First-principles data

| crystal | case | theory | remark | result |
|---|---|---|---|---|
| bare Ir(111) slab | surface Ir atom (bonded to 9 Ir, and to Cl of the adsorbate; level with the adsorbate-free surface's top heavy atom; one of 2 alike) beside intact adsorbed BCl3, surface coverage 0.98 nm⁻² | r2SCAN+rVV10 | at best metastable, as a reacted form is lower | shortest Ir–Ir bond length 2.67 Å; d_max(Ir–Ir) 2.80 Å; Ir(surface)-Cl(adsorbate) bond distance 2.42 Å |
| gaseous Ni(CO)2(NH3) | name: amminedicarbonylnickel | binary-encounter-Bethe (BEB) theory on Hartree-Fock orbitals with an ωB97M-V threshold | not checked against measurements; its ionization threshold is unsure; Hartree-Fock's electronic state may differ from DFT's | total electron-impact ionization cross section Q_ion(50 eV) 9.76 Å²; total electron-impact ionization cross section Q_ion(70 eV) 11.1 Å²; total electron-impact ionization cross section Q_ion(100 eV) 11.6 Å²; total electron-impact ionization cross section Q_ion(200 eV) 10.5 Å²; total electron-impact ionization cross section Q_ion(500 eV) 6.93 Å²; total electron-impact ionization cross section Q_ion(1000 eV) 4.45 Å² |
| reaction W(CO)(PH3)(g) → W(CO)(g) + PH3(g) | - | r2SCAN-D4//ωB97X-D3(BJ) | not checked against measurements; a ground state's spin is unsure | bond dissociation energy D_0 1.49 eV |
| m-phase ZrO2 (P21/c) with a silicon content of 6.25% of all cations | epitaxial constraint: polar phase (111), biaxial strain -1%, orientation of lowest energy for this phase, 1 SQS, Zr30Si2O64 | DFT-PBEsol | not checked against measurements; the monoclinic phase is strongly distorted | shortest pseudocubic lattice parameter 5.039 Å; intermediate pseudo-cubic cell parameter 5.163 Å; largest pseudocubic lattice parameter 5.379 Å |